First-principles data

| crystal | space group | theory | result |
|---|---|---|---|
| orthorhombic Rb₂S₂ | Immm | r2SCAN+rVV10 | nearest neighbours (S–S) 2.12 Å; nearest neighbours (Rb–S) 3.32 Å |
| monoclinic Ta₄NbV | C2/m | r2SCAN meta-GGA | nearest neighbours (Ta–V) 2.79 Å; nearest neighbours (Ta–Nb) 2.82 Å |
| Ra4VN4 | P-1 | r2SCAN+rVV10 | nearest neighbours (V–N) 1.81 Å; nearest neighbours (Ra–N) 2.68 Å |
| dhcp Co | P63/mmc | r2SCAN meta-GGA | nearest neighbours (Co–Co) 2.47 Å |